First-principles data

NbAlPb2O6 (space group Fm-3m, cubic), Bi(Pb) center, substituted fraction x = 1/8 | PBEsol+SOC (remark: doubtful: the moment doesn't fit the electron count, so bands are partly filled on this k-mesh) | cell spin magnetic moment: 0.893 μ_B | maximum site-projected spin moment: 0.497 μ_B | largest orbital moment magnitude on any atom: 0.023 μ_B
Al6Cu3NiCo2 (space group P1, triclinic), Mg(Cu) center (site 2 of 3), substituted fraction x = 1/9 | r²SCAN (remark: doubtful) | cell spin magnetic moment: 3.818 μ_B
β-GaS (space group P63/mmc), Re substituting for S, 1 in 16 | rVV10 | cell spin magnetic moment: 3 μ_B | maximum site-projected spin moment: 2.240 μ_B
Al2B6N5P3 (space group P3m1, trigonal), S(P) center (site 1 of 3), 16.7% S substitution | TM (remark: doubtful) | cell spin magnetic moment: 0.175 μ_B | maximum site-projected spin moment: 0.025 μ_B
stannite-type SnZnCu2S4, Pt(Zn) center, substituted fraction x = 1/4 | r2SCAN+rVV10 (remark: doubtful: the moment doesn't fit the electron count, so bands are partly filled on this k-mesh) | cell spin magnetic moment: 0.645 μ_B | maximum site-projected spin moment: 0.190 μ_B
Rh2SrO6 (space group P-31m, trigonal), neutral v(O) center, 27 atoms per supercell | HSE | cell spin magnetic moment: 6 μ_B | maximum site-projected spin moment: 1.021 μ_B
Mo3VS3Se5 (space group P3m1), Al substituting for Mo (site 1 of 3), 1 in 9 | HSE03 | cell spin magnetic moment: 5.824 μ_B | maximum site-projected spin moment: 1.200 μ_B
Mn2CoAl (space group F-43m), Au substituting for Co, 12.5% Au | GGA-PBEsol (remark: doubtful: the moment doesn't fit the electron count, so bands are partly filled on this k-mesh) | cell spin magnetic moment: 17.68 μ_B | maximum site-projected spin moment: 2.524 μ_B
YVO4 (space group I41/amd), Re substituting for Y, 1 in 8 | GGA-PBEsol | cell spin magnetic moment: 2 μ_B | maximum site-projected spin moment: 1.136 μ_B
BiAg2LiCl6 (space group R3, rhombohedral), neutral v(Ag) center (site 1 of 2), 30 atoms per supercell | LDA (remark: doubtful) | cell spin magnetic moment: 0.005 μ_B | maximum site-projected spin moment: 0.001 μ_B
IrFeO4 (space group I41md, tetragonal), neutral v(Ir) center, 24 atoms per supercell | HSE12 (remark: doubtful: a label or description may not fit the structure that was computed) | cell spin magnetic moment: 1 μ_B | maximum site-projected spin moment: 3.133 μ_B
fergusonite NbLuO4 (space group C2/c, monoclinic), Mn(Nb) center, 25% Mn substitution | OFR2 | cell spin magnetic moment: 2 μ_B | maximum site-projected spin moment: 1.594 μ_B
Ga7P6Sb (space group R3m, rhombohedral), neutral v(P) center (site 4 of 6), 42 atoms per supercell | LDA (remark: doubtful) | cell spin magnetic moment: 0.000 μ_B | maximum site-projected spin moment: 0.000 μ_B
PtSn3S6Se2 (space group P3m1, trigonal), P(Se) center (next to 3 Pt), substituted fraction x = 1/6 | rVV10 (remark: doubtful) | cell spin magnetic moment: 0.413 μ_B | maximum site-projected spin moment: 0.109 μ_B
HgCd2Mg3S6 (space group Cm, monoclinic), Au(Cd) center (site 2 of 2), substituted fraction x = 1/6 | LDA | cell spin magnetic moment: 0.949 μ_B | maximum site-projected spin moment: 0.218 μ_B
GaBiO3 (space group Cm, monoclinic), neutral v(Bi) center, 30 atoms per supercell | r2SCAN+D3(BJ)-ATM | cell spin magnetic moment: 1 μ_B | maximum site-projected spin moment: 0.226 μ_B
Al2Ca2O5 (space group Ima2, orthorhombic), Pd(Ca) center, 12.5% Pd substitution | GGA-PBEsol | cell spin magnetic moment: 2 μ_B | maximum site-projected spin moment: 1.192 μ_B
VMoTe4 (space group P-3m1, trigonal), neutral Mo(Te) center (site 3 of 4), 36 atoms per supercell | rVV10 | cell spin magnetic moment: 3.988 μ_B | maximum site-projected spin moment: 1.011 μ_B
IrFr3F6 (space group Fm-3m, cubic), neutral v(F) center, 30 atoms per supercell | r2SCAN+D3(BJ) | cell spin magnetic moment: 1 μ_B
Cu2CdGeTe4 (space group I-42m), Re substituting for Cd, 1 in 4 | r2SCAN+D3(BJ)-ATM | cell spin magnetic moment: 0.987 μ_B
Pb5Ge3O11 (space group P3, trigonal), Bi(Pb) center (site 7 of 9), substituted fraction x = 1/15 | WC (remark: doubtful) | cell spin magnetic moment: 0.498 μ_B | maximum site-projected spin moment: 0.011 μ_B
BeZn4S5 (space group I-4m2), Cu substituting for Zn (site 2 of 2), 1 in 20 | GGA-PBEsol (remark: doubtful: the moment doesn't fit the electron count, so bands are partly filled on this k-mesh) | cell spin magnetic moment: 0.846 μ_B | maximum site-projected spin moment: 0.258 μ_B
FeSi-type AlPt, Mn(Pt) center, 3.12% Mn substitution | HSEsol (remark: doubtful) | cell spin magnetic moment: 4.4 μ_B
AlGa5As4Sb2 (space group Pmm2, orthorhombic), neutral v(As) center (site 2 of 4), 24 atoms per supercell | r2SCAN+D4 (remark: doubtful) | cell spin magnetic moment: 0.333 μ_B | maximum site-projected spin moment: 0.042 μ_B
Zn3HgCd2S6 (space group P3m1, trigonal), neutral v(Cd) center (site 1 of 2), 36 atoms per supercell | r2SCAN+D4 (remark: doubtful) | cell spin magnetic moment: 0.221 μ_B | maximum site-projected spin moment: 0.166 μ_B
NiCsBr3 (space group P63/mmc, hexagonal), neutral v(Br) center, 30 atoms per supercell | r²SCAN | cell spin magnetic moment: 11 μ_B | maximum site-projected spin moment: 1.551 μ_B
TiRuFeGe (space group F-43m), neutral Ti vacancy, 32-atom cell | LDA (remark: doubtful: the moment doesn't fit the electron count, so bands are partly filled on this k-mesh) | cell spin magnetic moment: 3.191 μ_B | maximum site-projected spin moment: 0.924 μ_B
alpha-V2O5 (space group Pmmn, orthorhombic), P(O) center (2-fold site), 5% P substitution | PBEsol+U | cell spin magnetic moment: 3 μ_B | maximum site-projected spin moment: 1.189 μ_B
parahibbingite (H3Fe2O3Cl), Cr(Fe) center (4-fold site), substituted fraction x = 1/8 | r²SCAN | cell spin magnetic moment: 32 μ_B | maximum site-projected spin moment: 3.611 μ_B
Ti4O5 (space group I4/m, tetragonal), vanadium on the titanium site, substituted fraction x = 1/16 | r²SCAN (remark: doubtful) | cell spin magnetic moment: 2.866 μ_B
monoclinic TaBiBa2O6, Nb(Bi) center, substituted fraction x = 1/4 | r²SCAN | cell spin magnetic moment: 2 μ_B
YSiTe3, neutral v(Y) center in a sheet, 40 atoms per supercell | GGA-PBEsol (remark: doubtful: the moment doesn't fit the electron count, so bands are partly filled on this k-mesh) | cell spin magnetic moment: 2 μ_B | maximum site-projected spin moment: 0.142 μ_B